hydroxylated α-cristobalite SiO₂(101) (single silanols, 4.9 OH/nm²), reaction Y-O-H* + Zr(NMe2)4 → Y-O-Zr(NMe2)3* + HNMe2 (next cycle's ligand exchange; following O-H* + YCp3 → O-Y(C5H5)2* + CpH and then O-Y(C5H5)2* + H2O → O-Y(C5H5)(OH)* + CpH and then O-Y(C5H5)(OH)* + H2O → O-Y(OH)2* + CpH; the grafted Y is bonded to three O and one OH of the surface), 1.63 nm² supercell / transition-state theory on HSE06-D3(BJ)//r2SCAN+rVV10 (remark: r2SCAN+rVV10 missed its lab check on barriers; a barrierless path may exist; a lower path may exist; a surface group had already gained or lost an atom, unlike in the equation; the starting fragment isn't quite the equation's) / log10 k for the surface reaction of the adsorbed reactant (k in s⁻¹, 100 °C) 7.7 / log10 k for the surface reaction of the adsorbed reactant (k in s⁻¹, 200 °C) 8.8 / log10 k for the surface reaction of the adsorbed reactant (k in s⁻¹, 300 °C) 9.5 / log10 k for the surface reaction of the adsorbed reactant (k in s⁻¹, 400 °C) 10.0